{"formula": "Ca2MgNi2", "sg": "P4/mbm, No. 127", "case": "neutral point defect V_{Mg}, supercell of 30 atoms", "xc": "hybrid DFT (HSE06)", "DOS within ~0.4 eV of E_F [states/eV per atom]": 0.457}
{"formula": "RbSO4F", "sg": "P-1", "case": "P substituting for S, 16.7% P", "xc": "DFT (PBEsol)", "net μ_spin per cell [μ_B]": 1, "maximum site-projected spin moment [μ_B]": 0.300}
{"formula": "BiTaO4 (bismuth orthotantalate)", "sg": "P-1, No. 2", "case": "point defect Zn_{Bi} (site 2 of 2), 1/4 substitution", "xc": "DFT (PBEsol)", "ΔE_sub [eV]": 2.13}
{"formula": "Sc2PdCuAl4", "sg": "Amm2, No. 38", "xc": "DFT (PBEsol)", "E_form [eV per atom]": -0.64}
{"formula": "Fe6Co3Pt4Ni3", "sg": "Cmmm", "case": "Ga substituting for Co (next to 8 Fe and 4 Pt), 1 in 6", "xc": "hybrid DFT (HSE06)", "remark": "doubtful: the cells may differ in a second way, such as a distortion that only some of them made, so their differences needn't come from the stated change", "ΔE_sub [eV]": -0.31}
{"formula": "Pd5NiGeSi2", "sg": "Amm2, No. 38", "case": "(010) slab, t_film = 22.5 Å", "xc": "DFT (r2SCAN)", "average nearest-neighbour interatomic distance [Å]": 2.387, "film thickness measured between the outermost atomic centers [Å]": 20.89, "shortest nearest-neighbor distance [Å]": 2.292}
{"formula": "Nb3Se2", "case": "neutral point defect V_{Se} in a sheet, supercell of 45 atoms", "xc": "DFT (r2SCAN)", "DOS within ~0.4 eV of E_F [states/eV per atom]": 0.446}
{"formula": "AuBiAs", "sg": "P213", "case": "neutral Bi interstitial, 24-atom cell, from the pure elements", "xc": "PBEsol+D3(BJ)", "remark": "doubtful: it includes the strain energy of another functional's geometry", "ΔE_f [eV]": 1.16}